Computed values

compound & symmetry & case & method & remark & result \\
\hline
Zn at the Σ13 (431)[-111] symmetric tilt grain boundary in fcc Cu & - & 1.02 solute atoms per nm² & RPBE & the same calculation in r2SCAN missed its lab check & segregation energy at the most favorable segregation site, referenced to the lowest-energy bulk Cu site (negative means segregation is favorable) -0.18 eV \\
germanium (110), monolayer hydrogen-terminated (one H per top Ge atom), after 2.2 H per nm² are replaced by bromine & - & removal of one surface atom as GeBr(g), periodic surface cell, 1.36 nm² in area & rev-vdW-DF2//r²SCAN+rVV10 & not checked against measurements; an upper bound & E$_{removal}$ (easiest site found, any ligands from the surface) 3.85 eV \\
reaction Cu(iPr-amd)* → Cu* + iPr-amd* on Al-terminated θ-CuAl2(001) precovered with 0.5 iPr-amd per nm² & - & 1.83 nm² cell, iPr-amd: N,N'-diisopropylacetamidinate & harmonic transition-state theory on r²SCAN+rVV10//rev-vdW-DF2 & the same calculation in rev-vdW-DF2 missed its lab check on clean surfaces' barriers; the surface itself rearranges; the barrier may be far too high, as the top wasn't joined to the reactant; no saddle, as the path falls straight to the products; may be too fast, as any rise to the separated fragments isn't counted & log10 of the forward rate constant in s⁻¹ at 200 °C 7.7; log10 of the forward rate constant in s⁻¹ at 300 °C 8.5; log10 of the forward rate constant in s⁻¹ at 400 °C 9.0; log10 of the unblocked reaction probability per gas-surface encounter at 300 °C (no blocking by the layer) 0.0 \\
O vacancy near the interface of SiO$_2$ on a Si$_{0.75}$Ge$_{0.25}$(110) layer strained to the Si lattice & - & distance to interface 1 = 2.4 Å, in a-SiO$_2$, Si coordination number 2 & hybrid DFT (HSE06) & one site in one model; one charge is only metastable; this method missed its lab check; includes rebonding & configuration coordinate displacement ΔQ for the +1/0 transition 10.7 amu^½ Å \\
amorphous GaZnO_x (Ga/Zn = 2/1) & - & Ga atom (bonded to 4 O; 3.82 Å from the defect) at interstitial H (charge -1; as a hydroxyl; nearest metals Ga at 2.5 Å, Ga at 2.5 Å, Ga at 2.6 Å, Ga at 3.0 Å and Ga at 3.1 Å) & HSE06 on r²SCAN geometries & such values missed their lab check; a learned potential made the glass; metals trap two of the electrons; includes a lasting rearrangement of the glass & ⁷¹Ga NMR quadrupolar coupling parameter C_Q 20.2 MHz \\
hydroxylated m-HfO$_2$($\bar{1}$11) with 2.3 terminal OH, 2.3 bridging OH and 2.3 H$_2$O per nm² & - & surface Hf atom (bonded to 6 O, and to O of the adsorbate; 2.0 Å below the adsorbate-free surface's top heavy atom) beside intact adsorbed MoO2Cl2, adsorption density 0.76 nm⁻² & PBEsol ΔSCF on r²SCAN+rVV10 geometries & its lab check passed, but had no case like this; its calibration, in a metal, may not carry over; a bond of the surface opens; less sure for a transition metal in a compound & Hf 4f7/2 BE (vs. E$_{vac}$ of the adsorbate-free surface, one-point calibration to experiment) 20.70 eV \\
Si vacancy near the interface of nitridated SiO$_2$ with the polar faces of 4H-SiC & - & depth 3.2 Å into 4H-SiC measured from interface 1, the (0001) Si face of 4H-SiC facing nitrided SiO$_2$ & TASK & one site in one model; the same calculation in HSE06 missed its lab check & defect level (-2/-3) above E$_V$ of 4H-SiC 2.40 eV; defect level (-3/-4) above E$_V$ of 4H-SiC 2.92 eV \\
tetragonal germania & - & interstitial cobalt (Co$_\text{i}$) diffusion, path: the lowest for long-range travel along one line, charge +3 & hybrid DFT (HSE06) & a change of spin could lower the barrier; not checked against measurements & E$_{mig}$ 2.88 eV \\
wet-etch step in which aqueous OH⁻ breaks the Si-O bond of the SiO$_2$ cluster model Si(OSiH$_3$)(OH)$_2$-OSiH$_3$ & - & no added explicit waters, c(etchant) = 1 mol dm⁻³, via an associative pathway & ωB97M-V/SMD//B3LYP-D4 & this method missed its lab check; with so few waters the separated reactants lie too high, so the etchant seems too reactive & electronic complexation energy (reactant complex minus separated reactants) -95.8 kJ mol⁻¹; ΔE$_{elec}$ of TS1 (Si–O formation, H transfer) vs. separated reactants -44.6 kJ mol⁻¹; adduct-intermediate electronic energy measured from the reactants at infinite separation -105.4 kJ mol⁻¹; electronic energy of the second transition state (Si–O bond breaking) with respect to the isolated reactants -70.7 kJ mol⁻¹; E$_{elec}$(PC) rel. to isolated reactants -88.7 kJ mol⁻¹ \\
the aqueous cleavage of the Si-O bond of Si(OH)2-O in the ring Si(OH)2O(SiH2O) (a cluster model of strained SiO2) by HO2⁻ (keeping its O-O bond) & - & 3 further explicit waters, etchant at 1 mol/L, associative path & DLPNO-CCSD(T)/CBS//B3LYP-D4 plus ωB97M-V/SMD solvation & this method missed its lab check; the change with temperature is unreliable; another of the molecules may react from a side branch more easily & log10 of the Eyring rate constant per bond (s⁻¹) at 80 °C and 1 M etchant 7.0 \\
alpha-Al2O3 & R-3c & N on O's site, net spin 1 μB at charge +4 and 0 μB at charge +3 & hybrid DFT (HSE06) & it has rearranged away from the named sites; the same atoms are lower as another defect; an unsure charge correction; from an extrapolated curve; such barriers missed their lab check, and real ones can be far lower & hole capture barrier from Marcus theory (initial charge state +3) 0.34 eV \\
sinoite (disilicon dinitride oxide) & - & O$_\text{N}$ center, total spin moment of 1 μB in the -2 charge state and 0 μB in the -3 charge state & HISS & one charge is never the lowest (negative U); such values missed their lab check & E(q = -2, R$_{eq}$ of q = -3) − E(q = -2, R$_{eq}$ of q = -2) 1.92 eV; E(q = -3, R$_{eq}$ of q = -2) − E(q = -3, R$_{eq}$ of q = -3) 1.39 eV \\
the gas-phase protolysis HfI4 + HBr → HfBrI3 + HI & - & - & ωB97X-D3(BJ) & - & Hf–Br internuclear separation for the new bond in the first-listed product 2.45 Å; Mayer bond order of the new Hf-Br bond in the first product 1.19; Hirshfeld partial charge on the Hf atom of the first product 0.42 e; distance between the newly bonded H and I atoms in the second product 1.61 Å; Mayer's bond order for the new hydrogen-iodine bond in the second-listed product 0.99 \\
bare ZnO(10$\bar{1}$0) in the wurtzite structure & - & ordered monolayer of the sulfonic acid C8H18O3S (R-SO3H → RSO3* + H*, R = octyl, H* on a surface anion), molecular coverage 2.39 nm⁻², 2 per periodic cell & BEEF-vdW on rev-vdW-DF2 geometries & not checked against measurements & per-molecule reaction energy ΔE$_r$ (from the uncoated surface and gaseous reactant, ΔE$_r$ < 0 favorable) -3.00 eV \\
C on N's site with added H near the interface of Al2O3 on GaN(0001) & - & d = 4.1 Å into GaN, interface 1: Ga-polar GaN(0001)/Al$_2$O$_3$ & DFT (r2SCAN) & one site in one model; this method missed its lab check & C-H bond distance, charge state 0 1.095 Å; ν̃_harm(C-H), charge state 0 3014 1/cm; fundamental C-H stretch frequency (anharmonic), charge state 0 2882 1/cm; harmonic vibrational frequency of the C-D stretch, charge 0 2213 1/cm; anharmonic stretch wavenumber of the C-D bond, charge 0 2141 1/cm \\
aluminum (Al) & Fm$\bar{3}$m & bound vacancy–argon pair, Ar coordinated by 12 Al & DFT (r2SCAN) & not checked against measurements; the small cell strains the interstitial, raising its energy & E$_b$ of interstitial Ar to the vacancy (no ZPE, E$_b$ > 0 for attraction) 3.76 eV; ZPE-corrected binding energy of interstitial argon to the vacancy (positive for attraction) 3.76 eV \\
bare RuO2(110) & - & ordered monolayer of the sulfonic acid C4H10O3S (R-SO3H → RSO3* + H*, R = butyl, H* on a surface anion), 3.4 molecules per nm², 2 per cell & rev-vdW-DF2 & not checked against measurements; r2SCAN+rVV10's magnetism here may be an artefact & work function of the bare surface 5.68 eV \\
free-standing (101) slab of tetragonal (P42/nmc) Hf$_{0.5}$Zr$_{0.5}$O$_2$ with 6 cation layers & - & indexed on a 3.6 × 3.6 × 5.2 Å cell, Hf and Zr in alternate planes, with 2 H2O taken up on each face, doped with 2 La for Hf and 1 O vacancy per 45 Å² cell, dopants in the second cation layer at the face with the higher vacuum level before doping & r²SCAN+rVV10 & not checked against measurements & average ECN of La 7.5; avg. bond length (La) 2.431 Å; mean net atomic charge of La from Bader analysis 2.14 e; shortest interatomic distance d(La–La) 3.53 Å; separation of the closest La–V_O pair 4.04 Å; mean change of the bond vectors well away from the dopants 0.05 Å \\
a bilayer of PtSSe (S-Pt-Se from the bottom) on ZrS2 sliding from AbC AbC to AbC BcA stacking & - & sites lettered from the bottom, anions in capitals, strained to a common lattice & DFT (LDA) & not checked against measurements & τ$_{max}$ for interlayer sliding out of AbC AbC stacking 971 MPa \\
cubic indium(III) oxide & - & N$_\text{i}$ center, total spin moment of 0 μB in the +3 charge state and 1 μB in the +2 charge state & hybrid DFT (HSE06) & from an extrapolated curve; such values missed their lab check & E(q = +2, R$_{eq}$ of q = +3) − E(q = +2, R$_{eq}$ of q = +2) 1.57 eV; mean number of phonons emitted (Huang–Rhys factor) on relaxing in charge state +2 from the charge +3 geometry 36 \\
hexagonal gallium(III) nitride & - & Zn$_\text{Ga}$-Fe$_\text{Ga}$, total magnetization (μB): 4 for q = 0, 5 for q = -1, metastable minimum for q = 0 & hybrid DFT (HSE06) & - & E(0/-) - E$_{VBM}$ 0.64 eV; E$_{CBM}$ - E(0/-) 2.58 eV \\
Ge vacancy near the interface of pseudomorphic Si on Si0.75Ge0.25(001) & - & 2.1 Å into the Si0.75Ge0.25 from interface 1, at a site bonded to 4 Si, Fermi level at the VBM of Si0.75Ge0.25, against Ge & hybrid DFT (HSE06) & one site in one model; not checked against measurements & defect formation energy in charge state +2 4.41 eV; defect formation energy in charge state +1 4.26 eV; defect formation energy in charge state -2 5.39 eV \\
HCO adsorbed on the (211) face of rhodium with an existing adlayer of 1.7 EtCp/nm² & - & slab area 1.78 × 10⁻¹⁴ cm² per cell & rev-vdW-DF2 & - & Bader charge on the adsorbate (net) -0.33 e; adsorption-induced work function change 0.00 eV; highest harmonic vibrational frequency of the adsorbate 2804 1/cm \\
the aqueous cleavage of the Si-O bond of Si(OH)F2-OSiH3 (a cluster model of SiO2) by water & - & 1 further explicit water, in pure water, associative path & r²SCAN-D4/SMD//B3LYP-D4 & this method missed its lab check & activation free energy at 25 °C (largest rise from the reactants or any earlier minimum) 57.5 kJ mol⁻¹; log10 of the per-bond transition state theory rate in s⁻¹ at 25 °C in pure H2O 2.7 \\